According to DFT (PBE), SnCO4 [I-4] has a mean atomic volume of 13.1 Å³/atom.
According to vdW-DF-cx, Sc2AlSb3 [P-6m2] has a mean atomic volume of 25.1 Å³/atom.
At the r2SCAN meta-GGA level, Cu2InGaO4 [Imm2] shows a mean atomic volume of 12.3 Å³/atom.
According to SevenNet-l3i5 (machine-learned potential), GaAl3O6 [Cm] (+1.6% [001] uniaxial strain) has a mean atomic volume of 10.1 Å³/atom.